First-principles data

At the r²SCAN molecular dynamics level, the recoil ejection of GeBr from the surface of initially clean asymmetric-dimer Ge(100)-p(2×2) with Br added to a coverage of 1.6 × 10¹⁴ atoms/cm² (T = 0 K, supercell area 1.28 nm², one trajectory following a 6.775 eV outward normal recoil of the whole GeBr species, with its Ge atom 2.18 Å deeper than the topmost atom and 3 Ge–Ge bonds to the surface) shows a magnetic moment within the GeBr's atomic spheres (at 20.48 fs) of 0.00 μB, a magnetic moment within the GeBr's atomic spheres (at 39.89 fs) of 0.00 μB, a magnetic moment within the GeBr's atomic spheres (at 61.03 fs) of 0.00 μB, a magnetic moment within the GeBr's atomic spheres (at 89.19 fs) of 0.00 μB, a magnetic moment within the GeBr's atomic spheres (at 120 fs) of 0.06 μB and a magnetic moment within the GeBr's atomic spheres (at 158.44 fs) of 0.15 μB.